{"formula": "amorphous In-Ga-Zn-O (In:Ga:Zn = 5:1:3)", "case": "Ga atom (bonded to 5 O at 1.84 to 2.06 Å), defect-free, quenched sample 3", "xc": "r2SCAN meta-GGA", "remark": "such values missed their lab check; a learned potential made the glass", "gallium-71 quadrupolar coupling C_Q [MHz]": -14.3, "EFG asymmetry parameter η": 0.72}
{"formula": "an O dangling bond (backed by one Si) with added H near the interface of SiO2 on Si(111)", "case": "4.2 Å into the amorphous SiO2 from interface 1", "xc": "HISS", "remark": "one site in one model; the defect moves or rebonds away from this site; a lower structure may be missing; the same calculation in HSE06 missed its lab check", "ΔE_pass (molecular H2 reference, EF at Si midgap, negative if exothermic) [eV]": -0.82}
{"formula": "bare W(110)", "case": "reaction Hf(NMe2)4 → C8H23HfN4* + H* (by C-H scission; Hf(NMe2)4 = tetrakis(dimethylamido)hafnium) at a full inhibitor layer of benzaldehyde (bound by benzaldehyde → C7H5O* + ½ H2; 2.0 per nm²), less one molecule per cell,, 1.48 nm² cell, gas at 10 Pa", "xc": "transition-state theory on rev-vdW-DF2//r2SCAN+rVV10", "remark": "not checked against measurements; with estimated vibrations", "log10 of the site-normalised net rate (s⁻¹) at 150 °C, parallel reactions not considered": 4.1, "log10 of the site-normalised net rate (s⁻¹) at 250 °C, parallel reactions not considered": 4.1, "log10 of the site-normalised net rate (s⁻¹) at 350 °C, parallel reactions not considered": 3.8}
{"formula": "NiSi", "sg": "Pnma", "case": "Al on Ni's site", "xc": "r2SCAN meta-GGA", "ΔV_rel, 192-site supercell [Å3]": 7.7, "shortest defect–Si distance [Å]": 2.42, "Δr(Al), displacement of the defect atom from the site centre [Å]": 0.10, "net atomic charge of the Al defect atom from Bader analysis [e]": 2.12}
{"formula": "elementary step CH3NHCH2* + * → CH3NHCH* + H* on Ru(0001)", "xc": "RPBE//rev-vdW-DF2", "forward activation barrier from the adsorbed reactant [eV]": 0.38}
{"formula": "gaseous ZnMe(NMe2)⁺", "case": "doublet, cation of: (dimethylamido)(methyl)zinc", "xc": "ωB97X-D3(BJ)", "remark": "a structure keeps a stray imaginary mode", "Hirshfeld partial charge on zinc [e]": 0.64, "sum of Hirshfeld atomic charges over the CH3 ligand [e]": -0.08, "Hirshfeld group charge q(NMe₂) [e]": 0.44, "spin population (Hirshfeld) of the zinc atom": 0.04, "Hirshfeld spin population on the methyl ligand": -0.01, "NMe2 Hirshfeld spin population": 0.96}
{"formula": "the Σ67 (337)[1-10] symmetric tilt grain boundary in rock-salt ZrN", "xc": "RPBE", "remark": "not checked against measurements; a lower structure may exist; may depend on the cell's size", "separation work [J/m^2]": 2.02}
{"formula": "amorphous InGaZnO4 of low density (4.75 g/cm³)", "case": "Zn atom (bonded to 3 O; 2.67 Å from the defect) at interstitial H (charge -1; as a hydroxyl; nearest metals Ga at 2.4 Å, Zn at 2.7 Å, In at 2.7 Å, In at 2.9 Å and Ga at 2.9 Å)", "xc": "HSE06 on r2SCAN geometries", "remark": "such values missed their lab check; a learned potential made the glass; it may ionize in a larger cell; metals trap two of the electrons, and in HSE06 such forms are almost never as stable as charge +1", "⁶⁷Zn quadrupolar coupling constant C_Q [MHz]": 49.1}
{"formula": "OSG (SiCOH) with two methyl groups per three Si atoms (modeled as Si27C18O45H54)", "case": "reaction Si-O + H2S → Si-SH + H-O of one molecule with one Si-O bond, at one 1.64 Å bond picked for a low product, with the attacked Si bonded to 3 O and 1 C, and the leaving O to 2 Si at an angle of 134° to the bond", "xc": "r2SCAN on r2SCAN+rVV10 geometries", "remark": "the same calculation in r2SCAN+rVV10 missed its lab check on reaction energies; the glass is a bond-switching model; includes a lasting rearrangement of the glass", "energy change on reaction, starting from the free gas and the gas-free glass (negative when favoured) [eV]": 0.48}
{"formula": "amorphous SiO2 with 4.1 OH/nm²", "case": "reaction O-[C2H6ClSi]* + Ru(EtCp)2 → O-Ru(EtCp)* + [C2H6ClSi]EtCp (Ru(EtCp)2 = bis(ethylcyclopentadienyl)ruthenium) at a full inhibitor layer of dichlorodimethylsilane (bound by SiMe2Cl2 + H* → SiC2H6Cl* + HCl; 2.8 per nm²), 1.45 nm² cell, gas at 10 Pa", "xc": "transition-state theory on ωB97M-V//r2SCAN+rVV10", "remark": "not checked against measurements; from a constrained structure, not a true saddle; one patch of a glass that a learned potential made; the final products' energy is unknown; the slab has a lower form; with estimated vibrations", "log10 of the site-normalised net rate (s⁻¹) at 150 °C, parallel reactions not considered": -56.3, "log10 of the site-normalised net rate (s⁻¹) at 250 °C, parallel reactions not considered": -46.2, "log10 of the site-normalised net rate (s⁻¹) at 350 °C, parallel reactions not considered": -39.2}
{"formula": "Ru substituting for Al at the Σ3 (112)[1-10] symmetric tilt grain boundary in CsCl-type RuAl", "case": "one antisite atom per 0.87 nm²", "xc": "RPBE", "remark": "not checked against measurements", "segregation energy at the most stable site, relative to a substitutional site in bulk RuAl (negative = favorable segregation) [eV]": -1.08}
{"formula": "N2H4(a) → NH2NH(a) + H(a) on the Mo(110) surface with a preadsorbed oxygen density of 8.0 atoms/nm²", "case": "1.12 nm² cell", "xc": "RPBE//rev-vdW-DF2", "remark": "the barrier may be too high, as the path starts above the reactants' lowest state", "forward activation barrier from the adsorbed reactant [eV]": 1.17, "transition-state energy relative to the separately adsorbed products [eV]": 1.74, "transition-state destabilisation relative to the clean surface, both energies referenced to the gas (positive = less stable) [eV]": 0.60}
{"formula": "antipolar orthorhombic (Pbca) Hf0.5Zr0.5O2 with Y on 6.25% of the cation sites, Ge on 3.12% of the cation sites and compensating vacancies on 1.56% of the O sites", "case": "stress-free, one quasi-random Zr15Hf14Y2GeO63 cell", "xc": "DFT (PBEsol)", "remark": "not checked against measurements", "energy relative to the polar orthorhombic Pca2_1 phase [meV per formula unit]": -7.9}
{"formula": "isolated Si⁰–Te⁰ atom pair", "case": "lowest electronic state found, classical scattering by the repulsive part of the potential, by centre-of-mass energy", "xc": "scalar-relativistic Hartree-Fock", "remark": "not checked against measurements", "momentum transfer cross-section σmt at a collision energy of 100 eV [Å²]": 4.24, "momentum transfer cross-section σmt at a collision energy of 300 eV [Å²]": 2.47, "momentum transfer cross-section σmt at a collision energy of 1000 eV [Å²]": 1.27, "momentum transfer cross-section σmt at a collision energy of 3000 eV [Å²]": 0.600}
{"formula": "α-Al2O3", "case": "Rh interstitial (Rh_i), net spin 0 μB at charge +3 and 1 μB at charge +2, in a metastable form at charge +3", "xc": "HSE06 hybrid DFT", "remark": "such values missed their lab check", "emission FWHM at 0 K for electron capture in charge state +3 [eV]": 0.82, "emission FWHM at 0 K for hole capture in charge state +2 [eV]": 0.81}
{"formula": "otherwise bare In2O3(111) slab in the bixbyite structure carrying 6.8 adsorbed HF per nm²", "case": "1.78 nm² cell", "xc": "HSE06//r2SCAN+rVV10", "remark": "a rebuilt layer, which a real surface needn't reach", "HOMO level of the slab's upper half relative to vacuum [eV]": -7.78, "E_CBM − E_vac for the slab's top half [eV]": -3.99}
{"formula": "InNb2C MAX phase", "case": "r2SCAN structure", "xc": "LAK + Boltzmann transport with a constant relaxation time", "remark": "the same calculation in r2SCAN missed its lab check on Hall coefficients for a constant mean free path", "low-field ordinary Hall constant at 295 K for a field applied along the a direction (positive if hole-like) [×10⁻¹⁰ m³/C]": -3.96, "ordinary Hall resistivity per unit field ρH/B at 295 K for weak B along c (negative for electron-like conduction) [×10⁻¹⁰ m³/C]": 0.123, "ordinary Hall effect (OHE) coefficient averaged over orientations at 295 K (weak field, negative for electrons) [×10⁻¹⁰ m³/C]": -2.60}
{"formula": "V_O near the a-HfO2/a-InGaZn4O7 interface", "case": "1.8 Å into the amorphous InGaZn4O7 from interface 1, total charge +1, reaction: H in the O vacancy → the vacancy + H on a nearby anion", "xc": "r2SCAN + transition-state theory with a kT/h prefactor", "remark": "one path at one site in one model; the products have a lower arrangement; not checked against measurements", "log10(k_rev/s⁻¹) with zero-point energy correction at 125 °C": 4.7, "log10(k_rev/s⁻¹) with zero-point energy correction at 400 °C": 8.3}
{"formula": "gas-phase dissociative ionization e⁻ + MoCpH → MoCp⁺ + H + 2 e⁻", "xc": "CCSD(T)//ωB97X-D3(BJ)", "remark": "not checked against measurements; some of this molecule's thresholds have a large triples correction; a ground state's spin is unsure", "thermochemical threshold at 0 K [eV]": 8.97}
{"formula": "Si3N4 on the polar faces of GaN", "case": "model's 4 N atoms bonded to two Si, one Ga and one H in the amorphous Si3N4 in a stack", "xc": "PBEsol on HSE06 geometries", "remark": "atoms' shifts narrowly missed their lab check; one small model of the interface; includes this model's interface dipole", "mean initial-state N 1s BE shift vs. the mean line inside the GaN [eV]": 0.51, "initial-state N 1s XPS shift (minimum, referenced to the average peak position inside the GaN) [eV]": -0.12, "max ΔBE(N 1s), initial state only, vs. the mean line inside the GaN [eV]": 0.95}
{"formula": "the gas-phase oxidative addition Ru(CH3)Cp(CO) + SiH2Cl2 → Ru(SiH2Cl)(CH3)CpCl(CO)", "xc": "ωB97X-D3(BJ)", "entropy of activation at 298 K and 1 bar (singlet pathway, from separated reactants) [J/(mol K)]": -202.2, "zero-point energy correction to the activation enthalpy from separated reactants (singlet pathway) [kJ/mol]": 9.6}
{"formula": "free-standing HfO2 slab (parent phase: polar orthorhombic Pca21, orientation: (101), cation layers: 8)", "case": "polar axis c, with 2 H2O taken up on each face and 1 × (H⁺ taken off on the positive face and H⁺ added on the negative face) per 36 Å² cell", "xc": "r2SCAN+rVV10", "remark": "not checked against measurements", "layer-averaged bond length for cation layer 7 (layer 1 at the positive polar face) [Å]": 2.133, "layer-averaged bond length for cation layer 8 (layer 1 at the positive polar face) [Å]": 2.113}
{"formula": "O vacancy with added H near the amorphous Al2O3/amorphous InGaZnO4 interface", "case": "2.5 Å into the amorphous InGaZnO4 from interface 2", "xc": "HISS", "remark": "one site in one model; a nearby site is lower; a lower state of another sort isn't counted; the passivant doesn't stay bonded at the defect; not checked against measurements", "detachment energy of hydrogen as a free atom, with the charge state staying at +1 [eV]": 4.38}
{"formula": "HCHO(ads) → CH2(ads) + O(ads) on Al-terminated γ-TiAl(110)", "xc": "rev-vdW-DF2", "remark": "a structure isn't fully relaxed", "transition-state C–O bond length for the bond being broken [Å]": 2.17, "modulus of the imaginary harmonic frequency of the transition structure on a rigid slab [cm^-1]": 318, "total net Bader charge of the adsorbed species in the TS geometry [e]": -2.01, "ZPE difference between transition state and initial state [eV]": -0.12}